At the ωB97X-D3(BJ) level, the gas-phase oxygen transfer Ru(CO)3 + N2O → RuO(CO)3 + N2 (remark: spin-contaminated) shows a S(TS) − S(separated reactants) at 298 K and 1 bar on the singlet spin surface of -150.8 J/(mol K) and a ZPVE term in the enthalpy barrier for the singlet channel with respect to infinitely separated reactants of -5.2 kJ mol⁻¹. At the ωB97X-D3(BJ) level, the gas-phase protonolysis SiH(CH3)2(N(CH3)2) + H2 → SiH2(CH3)(N(CH3)2) + CH4 shows a S(TS) − S(separated reactants) at 298 K and 1 bar on the singlet spin surface of -127.1 J/(mol K) and a ZPVE term in the enthalpy barrier for the singlet channel with respect to infinitely separated reactants of 14.3 kJ mol⁻¹. At the ωB97X-D3(BJ) level, the gas-phase ligand transfer Ni(acac)2 + SiH2I2 -> Ni(acac)I + SiH2IOC(CH3)(CHC(CH3)(O)) (acac: acetylacetonate) (remark: a ground state's spin is unsure) shows a S(TS) − S(separated reactants) at 298 K and 1 bar on the triplet path of -211.0 J/(mol K) and a ZPE correction to ΔH‡ (triplet surface, relative to separated reactants) of 6.6 kJ mol⁻¹. At the ωB97X-D3(BJ) level, the gas-phase reaction Hf(CH3)2Cp2 + Si(OH)3(Si(OH)3) → Hf(Si(OH)3)(CH3)2Cp + Si(OH)3(cyclo[CHCHCHCHCH]) (second reactant: a molecular model of an oxygen vacancy, which is an Si-Si bond; surface modeled: silica) (remark: another of the model's groups binds in the highest saddle, which may lie too low) shows a S(TS) − S(separated reactants) at 298 K and 1 bar on the singlet spin surface of -226.9 J/(mol K) and a ZPVE term in the enthalpy barrier for the singlet channel with respect to infinitely separated reactants of 4.9 kJ mol⁻¹.